At the BEEF-vdW level, MoCo4Cu (I422, No. 97) shows a theoretical band-gap energy of 0.0 eV.
At the rVV10 level, C5H5NTe3 (P-1, No. 2) shows a theoretical band-gap energy of 0.2 eV.
At the HSE06+D3(BJ) level, HgSbAs (C2/m) shows a theoretical band-gap energy of 0.0 eV.
At the r²SCAN+D3(BJ) level, V2MoSe6 (P-1, No. 2) (ordered, space group P-1) shows a theoretical band-gap energy of 0.0 eV.
At the PBEsol level, Y2WMoGe2C (Cm, No. 8) (-1.5% [001] uniaxial strain) shows a theoretical band-gap energy of 0.0 eV.
At the HSE12s level, HfFe2Pd9 (P4/mmm, No. 123) (under biaxial strain of +1% in the (110) plane) shows a theoretical band-gap energy of 0.0 eV.
According to LDA, TiNbCo5Al (Pmm2, No. 25) has a theoretical band-gap energy of 0.0 eV.
According to DD-RSH-CAM, Cs4Rb4ZnHgBi4 (C2/m, No. 12) (under 1 GPa pressure) has a theoretical band-gap energy of 1.5 eV.